HSE06 ΔSCF on r2SCAN+rVV10 geometries gives a surface Zn atom (bonded to 3 O, and to 2 F of the adsorbate; 3.1 Å below the adsorbate-free surface's top heavy atom) beside reacted F2 (split into F (on Ga and Zn) and F (on Zn)) on bare amorphous InGaZnO$_{4}$ substrate (at a coverage of 0.86/nm²) (remark: its lab check passed, but had no case like this; one small patch, and a learned potential made the glass; its calibration, in a metal, may not carry over; other products may be lower) a core-level Zn 2p3/2 binding energy (from the vacuum level of the adsorbate-free surface, calibrated to one measured line) of 1027.78 eV.
r2SCAN+rVV10 predicts that a substrate-free HfO$_{2}$ film with a thickness of 8 cation layers, cut parallel to the (101) plane of the polar Pca21 crystal (polarization along c, 2 F⁻ adsorbed on the positive surface and 2 O replaced by F on the negative surface per 36 Å² cell) (remark: not checked against measurements; it may have no barrier to the lower form; only metastable) has a change from the bulk in the spacing between cation layers 7 and 8 (counted from the polarization's positive face) of -4.3 %.
harmonic transition-state theory on optB88-vdW//rev-vdW-DF2 gives the surface step Ir(CF$_{3}$C(O)CC(CF$_{3}$)O)(CO)$_{2}$* → Ir(CO)$_{2}$* + CF$_{3}$C(O)CC(CF$_{3}$)O* on the Ir(111) surface (remark: the same calculation in rev-vdW-DF2 missed its lab check on barriers; the barrier may be far too high, as the path may not begin at the reactant's lowest pose) a log10 of the forward rate constant in s⁻¹ (200 °C) of 8.5, a log10 of the forward rate constant in s⁻¹ (300 °C) of 9.4, a log10 of the forward rate constant in s⁻¹ (400 °C) of 10.0 and a log10 of the backward rate constant in s⁻¹ (300 °C, per site at unit coverages) of 8.5.
rev-vdW-DF2 predicts that the elementary step *SiH$_{3}$OC(CH$_{3}$)(CHC(CH$_{3}$)(O)) → *acac + *SiH$_{3}$ over RuSi(110) (CsCl-type, Ru/Si-terminated) (acac: acetylacetonate) (remark: not checked against measurements; a lower, chelated state may have been missed) has a reaction energy (each species adsorbed separately) of 0.25 eV.
DFT (r2SCAN) gives the 12 non-hydroxyl O atoms (those within 4 Å of the defect) at interstitial H (charge +1; as a hydroxyl; nearest metals Zn at 2.4 Å, In at 2.5 Å, Zn at 2.6 Å, In at 2.6 Å and In at 2.7 Å) in amorphous InZnO_x (In/Zn = 1/1) (remark: not checked against measurements; a learned potential made the glass; without the cell's charged background, about 0.2 eV higher per unit of positive charge) a mean initial-state O 1s binding-energy shift (relative to the same atoms without the defect) of 0.02 eV.
DFT (r2SCAN) predicts that orthorhombic NiSi (Pnma) (MnP-type, b < a < c, uniaxial tension along [110], all other stress components relaxed) (remark: the structure may change to another form before the highest stress) has a transverse strain (along [001], at 12.8% tensile strain) of -0.5 %, a transverse strain (along [001], at 13.1% tensile strain) of -0.4 %, a transverse strain (along [001], at 13.8% tensile strain) of -0.6 %, a transverse strain (along [001], at 15% tensile strain) of -0.9 % and a transverse strain (along [001], at 17.5% tensile strain) of -1.4 %.
DD-r2SCAN gives an Ag$_{\mathrm{i}}$ center in alpha-quartz SiO$_{2}$ (net spin moment: 1 μB for charge +2, 0 μB for charge +1) a transition level above valence band (+2/+1) of 1.58 eV and a transition level below conduction band (+2/+1) of 9.00 eV.
HSE06 (relaxed in HSE06) + transition-state theory with r2SCAN prefactors gives H interstitial in amorphous In-Ga-Zn-O (In:Ga:Zn = 1:4:1) (realization no. 8 of the 174-atom cell) (remark: a learned potential made the glass; the activation energy is too high, to judge by measurements) a log10 of the defect's diffusivity in cm²/s (at 100 °C, Fermi level at the conduction band minimum, with trapping at charge -1) of -20.0, a log10 of the defect's diffusivity in cm²/s (at 200 °C, Fermi level at the conduction band minimum, with trapping at charge -1) of -15.8, a log10 of the defect's diffusivity in cm²/s (at 300 °C, Fermi level at the conduction band minimum, with trapping at charge -1) of -13.1 and a log10 of the defect's diffusivity in cm²/s (at 400 °C, Fermi level at the conduction band minimum, with trapping at charge -1) of -11.2.